With DD-r²SCAN, we obtain for a lanthanum substitutional on calcium in alpha-CaF2 (net spin 0 μB at charge -1 and 1 μB at charge -2) (remark: such values missed their lab check) a vertical optical ionization energy, electron to the conduction band, initial charge state -2 of 2.09 eV and a vertical photoluminescence energy for hole capture at charge -2 of 10.67 eV.

Calculations on an O atom (bonded to 2 In and 2 Zn; 3.50 Å from the defect) at an O vacancy (charge 0; the missing O was bonded to 3 In and 2 Zn; nearest metals Zn at 1.6 Å, In at 1.9 Å, In at 2.4 Å, Zn at 2.4 Å and In at 2.7 Å) in amorphous ternary oxide containing indium and zinc in a mole ratio of 1 to 2 with LAK on r²SCAN geometries (remark: such values missed their lab check; a learned potential made the glass; includes a lasting rearrangement of the glass) yield a ¹⁷O quadrupole coupling constant (C_Q) of -1.18 MHz.

Calculations on the Si vacancy plus 4 H near the interface of SiO2 on Si0.75Ge0.25(001) pseudomorphic to Si (3.5 Å into the Si0.75Ge0.25 from interface 1) with HISS (remark: one site in one model; a nearby site is lower; a lower state of another sort isn't counted; not checked against measurements) yield a binding energy relative to 4 free H atoms (positive if bound), Fermi level at the CBM of Si0.75Ge0.25 of 11.98 eV.

Calculations on reacted HfCp2Me2 (split into C11H13FHf (with F from the slab, with no bond to the surface) and CH3 (on Si)) on β-Si3N4(0001) with 6.0 F and 6.0 NH per nm² (coverage 0.67 per nm²) with r²SCAN on r²SCAN+rVV10 geometries (remark: other products may be lower) yield an E_vac(with adsorbate) − E_vac(without adsorbate) of -0.71 eV.

Calculations on an O atom (bonded to 1 Ga and 3 Zn; 3.87 Å from the defect) at an O vacancy (charge +2; the missing O was bonded to 1 Ga and 2 Zn; nearest metals Zn at 2.3 Å, Zn at 2.6 Å, Ga at 2.9 Å, Zn at 3.1 Å and Zn at 3.1 Å) in amorphous ternary oxide containing gallium and zinc in a mole ratio of 1 to 2 with r2SCAN (remark: such values missed their lab check; a learned potential made the glass; the sign means little, as η is near 1) yield a ¹⁷O quadrupole coupling constant (C_Q) of 3.27 MHz and an asymmetry parameter of the nuclear quadrupole interaction of 0.94.

Calculations on a Ge dangling bond (backed by three Ge) near the interface of SiO2 on Ge(001) (1.1 Å into the Ge from interface 2, total charge 0, reaction: Ge-H → bare Ge + H in a nearby bond) with HSE06 (remark: one path at one site in one model; the products have a lower arrangement; not checked against measurements) yield a barrier height for the reverse reaction of 0.59 eV and an energy of the final state relative to the initial state of 1.39 eV.

With r²SCAN with semicore states, we obtain for an O atom (bonded to 4 Zn at 1.90 to 1.99 Å) in amorphous ternary oxide containing gallium and zinc in a mole ratio of 1 to 5 (defect-free, quenched sample 7) (remark: such values missed their lab check; a learned potential made the glass) a ¹⁷O quadrupole coupling constant (C_Q) of 2.40 MHz.

Calculations on cleavage fracture on a (001) plane decorated with Ta_Mo substitutional defects in molybdenum silicide MoSi2 in I4/mmm, No. 139 (C11b structure, 2.44 Ta per nm² or 1 per 4 primitive cells of the plane, neutral cell, cut between atomic planes 1.33 Å apart, with Si outermost on both sides, with Ta on the relaxed surface after cleaving) with r2SCAN yield a work function φ (of the face with Ta) of 4.3 eV.

Calculations on H2PO4⁻-mediated cleavage of the Si–O bond of Si(OH)2-O in cyclic Si(OH)2O(SiH2O), a molecular model of strained SiO2, in water (3 further explicit waters, etchant at 1 mol/L, associative path) with r²SCAN-D4/SMD//B3LYP-D4 (remark: this method missed its lab check) yield a free energy of activation ΔG_act (25 °C, max. rise from reactants or any prior minimum) of 9.4 kJ/mol and a log10 of the pseudo-first-order Eyring rate constant per bond in s⁻¹ at 25 °C and 1 mol/L etchant of 11.1.

With a mean-field microkinetic model on rev-vdW-DF2 (worse than guessing on published processes), we obtain for thermal (non-plasma) ALD of TiSi2 on the Si/Ti-terminated C54-TiSi2(131) surface (lattice axes a < b < c), TiBr4 first, then Si2H6 (doses: 10 Pa for 2 s then 100 Pa for 10 s, with 5 s purges) (remark: this model missed its lab check; some by-products' volatility is assumed; saturation is unsure, as dense layers rebuild the surface; no growth of TiSi2; that may be false, as this functional puts deposition too far uphill) a net Si loading per cycle at T = 100 °C of 0.00 atoms/nm², a net Ti loading per cycle at T = 100 °C of 0.00 atoms/nm², a net Si loading per cycle at T = 200 °C of 0.00 atoms/nm², a net Ti loading per cycle at T = 200 °C of 0.00 atoms/nm², a net Si loading per cycle at T = 300 °C of 0.00 atoms/nm² and a net Ti loading per cycle at T = 300 °C of 0.00 atoms/nm².

With r²SCAN+rVV10, we obtain for antipolar orthorhombic (Pbca) ZrO2 with N on 1.56% of the anion sites and Cl on 1.56% of the anion sites (stress-free, Zr32O62NCl cell) an effective coordination of Cl atoms of 3.2 and an average bond length of Cl of 2.485 angstrom.

With transition-state theory with Eckart tunneling on PW6B95-D3(BJ)//ωB97X-D3(BJ), we obtain for the gas-phase protolysis MoHCp(CO)3 + HCl → MoHCl(CO)3 + CpH (remark: the same calculation in ωB97M-V missed its lab check on rates) a log10 of the high-pressure-limit rate constant (cm³ molecule⁻¹ s⁻¹) at 100 °C of -34.0, a log10 of the high-pressure-limit rate constant (cm³ molecule⁻¹ s⁻¹) at 200 °C of -29.5, a log10 of the high-pressure-limit rate constant (cm³ molecule⁻¹ s⁻¹) at 300 °C of -26.6 and a log10 of the high-pressure-limit rate constant (cm³ molecule⁻¹ s⁻¹) at 400 °C of -24.5.

Calculations on an O atom (bonded to 2 Ga and 1 Zn at 1.84 to 1.90 Å) in amorphous Ga-Zn oxide (Ga:Zn = 2:1) (defect-free, quenched sample 4) with LAK on r²SCAN geometries (remark: such values missed their lab check; a learned potential made the glass) yield a ¹⁷O quadrupole coupling constant (C_Q) of 3.77 MHz.

Calculations on an O atom (neighbours Ga at 1.90 Å (which has 4 O), Ga at 1.90 Å (5 O), Ga at 2.12 Å (5 O), Zn at 2.14 Å (4 O); 3.09 Å from the defect) at an O vacancy (charge +2; the missing O was bonded to 3 Ga and 1 Zn; nearest metals Ga at 2.1 Å, Ga at 2.3 Å, Ga at 2.8 Å, Zn at 2.9 Å and Ga at 3.1 Å) in amorphous Ga-Zn oxide (Ga:Zn = 5:1) with LAK with a full core hole on r²SCAN geometries (remark: such values missed their lab check; a learned potential made the glass; includes a lasting rearrangement of the glass) yield an O K-edge XANES onset shift (same atom, with defect minus without) of 0.26 eV and a centre-of-gravity shift of the O K-edge absorption spectrum with respect to the same atom in the defect-free cell of 0.02 eV.

With HSE06 on r²SCAN geometries, we obtain for an In atom (bonded to 5 O; 3.53 Å from the defect) at an O vacancy holding one H (charge +1; as H on metal; the missing O was bonded to 1 In and 2 Ga; nearest metals Ga at 1.6 Å, In at 2.1 Å, Ga at 2.1 Å, In at 3.5 Å and Ga at 3.7 Å) in amorphous ternary oxide containing indium and gallium in a mole ratio of 1 to 1 (remark: such values missed their lab check, which had only other elements; a learned potential made the glass) a ¹¹⁵In NMR quadrupolar coupling parameter C_Q of -279 MHz.

With r²SCAN on HSE06 geometries, we obtain for a fluorine substitutional on oxygen next to a titanium substitutional on hafnium in hafnium oxide HfO2 in Pca21, No. 29 (charge +2, spin 1/2, on the O site with 3 Hf at a mean 2.10 Å, about C1 symmetry, nucleus: O with 1 Ti at 2.10 Å, 2 Hf at 2.16 to 2.33 Å and 1 O at 2.23 Å, with the most spin) (remark: the electron may be partly the host's own) a CQ(¹⁷O) of -7.65 MHz and a Voronoi atomic spin population ρ of 0.551 electrons.

Calculations on the acac-release step BH2OC(CH3)(CHC(CH3)(O))* ⟶ acac* + BH2* at the Ru(10-15) surface (acac: acetylacetonate) with RPBE//rev-vdW-DF2 (remark: a lower, chelated state may have been missed) yield an activation energy (Ea) relative to the adsorbed reactant state of 0.55 eV.

With r²SCAN on HSE06 geometries, we obtain for a magnesium substitutional on boron next to antisite nitrogen on the boron sublattice in hexagonal BN (at the measured lattice, charge +2, spin 1/2, about C1 symmetry, nucleus: B with 3 N at 1.43 to 1.44 Å, 1.43 Å from the atom with the most spin) (remark: in a test radical the isotropic part was over 25% off the all-electron value) a ¹¹B Fermi contact term A_iso of -22.1 MHz and a dipolar hyperfine coupling T of ¹¹B (A∥ = a_iso + 2T) of 3.60 MHz.

Calculations on Nb_Hf in an amorphous-HfO2 stack with TiN(001) electrodes on both sides (2.1 Å from the electrode's outer plane at interface 1, at a site bonded to 1 N + 5 O, 8.6×10¹³ per cm²) with HSE06 (remark: one site in one model; only its sign was checked against measurements) yield an electron barrier shift (positive for an increase in effective work function) of 0.13 eV.

With r²SCAN on HSE06 geometries, we obtain for Ga on Zr's site next to interstitial F in monoclinic ZrO2 in P21/c (charge -1, spin 1/2, about C1 symmetry, nucleus: O with 3 Zr at 2.05 to 2.11 Å, 4.59 Å from the atom with the most spin) (remark: this charge is never the stable one; in a test radical the isotropic part was over 25% off the all-electron value) a ¹⁷O hyperfine coupling (Axx + Ayy + Azz)/3 of -5.96 MHz and a ¹⁷O anisotropic hfi parameter (A∥ − a)/2 of -3.78 MHz.

Calculations on the gas-phase dissociation Hf(GeH3)(NMe2)3⁻ → Hf(GeH3)(NMe2)2 + NMe2⁻ with ωB97M-V//ωB97X-D3(BJ) (remark: not checked against measurements; the ion is at best metastable; a dipole-bound anion wouldn't show in this basis) yield a fragmentation energy at 0 K of 3.73 eV.

With PW6B95-D3(BJ)//ωB97X-D3(BJ), we obtain for the product complex of the gas-phase protolysis Ni(acac)2 + HI → Ni(acac)I + Hacac (triplet; Hacac: acetylacetone (enol), acac: acetylacetonate) (remark: not checked against measurements; a ground state's spin is unsure) a ΔH(298 K) relative to separated reactants of -77.6 kJ/mol.

Calculations on the reaction SiCl3OC(CH3)(CHC(CH3)(O))* → SiCl2OC(CH3)(CHC(CH3)(O))* + Cl* on Co/Si-terminated CoSi2(110) with harmonic transition-state theory on r²SCAN+rVV10//rev-vdW-DF2 (remark: the same calculation in rev-vdW-DF2 missed its lab check on barriers; DFT didn't follow the whole path) yield a log10 of the backward rate constant in site⁻¹ s⁻¹ at 300 °C and unit coverages of -0.1 and a log10 γ at 300 °C, γ = reaction probability per gas-surface collision of 0.0.

Calculations on a beryllium substitutional on aluminum next to a beryllium substitutional on aluminum in aluminum nitride AlN (charge -1, spin 1/2, about Cs symmetry, nucleus: N with 4 Al at 1.88 to 1.91 Å, 2.89 Å from the atom with the most spin, mean of 2 alike) with PBEsol on HSE06 geometries yield a ¹⁴N Fermi contact hyperfine constant of 2.53 MHz, a ¹⁴N dipolar HFCC A_dip (A∥ = A_iso + 2A_dip) of 2.12 MHz, a ¹⁴N NQCC of 0.17 MHz and a Voronoi atomic spin population ρ of 0.039 electrons.